First-principles data

| Crystal | Case | Functional | Remark | Result |
|---|---|---|---|---|
| CH₃NH₂(a) → CH₃(a) + NH₂(a), CoSi₂(110), Co/Si termination | - | RPBE//rev-vdW-DF2 | - | E_a from the adsorbed reactant 2.10 eV; apparent activation energy relative to the gas-phase reactant 1.45 eV |
| m-Hf₀.₅Zr₀.₅O₂ (space group P21/c) with uncompensated oxygen vacancies at 3.12% of oxygen sites | zero external stress, random alloy modelled by one Hf₁₆Zr₁₆O₆₂ SQS | r²SCAN+rVV10 | not checked against measurements | Hill-averaged bulk modulus 169 GPa; VRH shear modulus 96 GPa |
| gas-phase dissociative electron attachment e⁻ + P(vinyl)2 → P(vinyl)⁻ (rearranged) + C2H3 | - | r²SCAN-D4//ωB97X-D3(BJ) | not checked against measurements | thermodynamic threshold energy at 0 K 2.29 eV |
| otherwise H-covered Ge(001)-2×1 | reaction H2Se(g) → SeH* + H* (dissociative adsorption) at the two atoms of one dimer (bare Ge and bare Ge), 2.56 nm² cell | transition-state theory on HSE06-D3(BJ)//r²SCAN+rVV10 | r2SCAN+rVV10 missed its lab check on barriers | common logarithm of the rate constant in s⁻¹ for the adsorbed reactant to cross the barrier at 300 °C 11.2; common logarithm of the rate constant in s⁻¹ for the adsorbed reactant to cross the barrier at 400 °C 11.2; common logarithm of the rate constant in s⁻¹ for the adsorbed reactant to cross the barrier at 500 °C 11.3 |